First-principles data

r²SCAN on r²SCAN+rVV10 geometries run on bare Cu(111), surface Cu atom (bonded to 9 Cu, and to Si of the adsorbate; level with the adsorbate-free surface's top heavy atom; Cu-Cu 2.49 to 2.59 Å, Cu-adsorbate Si 2.36 Å; one of 2 alike) beside reacted Si2H6 (split into 2 × SiH3 (on Cu)), coverage 1.14 per nm² (remark: other products may be lower) finished: Cu Bader charge (ground state) = -0.10 e, Bader charge on Cu in the core-hole state, including the charge of the hole = 0.42 e
RPBE ΔSCF on r²SCAN+rVV10 geometries run on Mo(110), with half a layer of O in threefold hollows (2×1), surface Mo atom (bonded to O and 10 Mo, and to Cl of the adsorbate; 1.1 Å below the adsorbate-free surface's top heavy atom; one of 4 alike) beside reacted TiCl4 (split into Cl2Ti (on Mo and O) and 2 × Cl (on Mo)), coverage 0.89 per nm² (remark: its lab check passed, but had no case like this; other products may be lower) finished: Mo 3d5/2 core-electron binding energy (CEBE) from EF on a scale anchored to one measured line = 228.11 eV, ΔEB(Mo 3d5/2) relative to the substrate line = 0.22 eV
RPBE on r²SCAN geometries run on CuAl2 (copper dialuminide) (#140), slip along [001] on the (110) plane, between atomic planes 1.35 Å apart (remark: not checked against measurements) finished: unstable SFE with out-of-plane relaxation only = 621 mJ/m²
GGA-PBEsol run on t-ZrO2:Ca (P42/nmc) with 3.12% Ca on the cation sublattice and 1.56% charge-compensating V_O on the O sublattice, clamped to the polar phase's (111) plane at +1% biaxial strain, in its own lowest orientation, one quasi-random Zr31CaO63 cell (remark: not checked against measurements) finished: mean optical dielectric constant = 5.48